Simulation summary

Ga5N3O3 [Pmm2], cell parameters taken from Al5N3O3 | evGW0@r2SCAN | calculated smallest direct gap: 4.047 eV